Simulation summary

The band of the O-H stretch of hydrogen-bonded OH bonded to Si (one mode per cell) at the reacting site before the step Zn-O-H* + Hf(NMe2)4 → Zn-O-Hf(NMe2)3* + HNMe2 (earlier: ZnMe2 binds at O-H and loses Me as CH4, then H2O replaces the grafted group's Me with OH, releasing CH4) on (101) surface of α-cristobalite SiO2 with 4.9 Q³ silanols/nm² (1.6 nm² cell) was studied in PBEsol (remark: such values missed their lab check in r2SCAN+rVV10), where its harmonic wavenumber equals 2626 cm-1.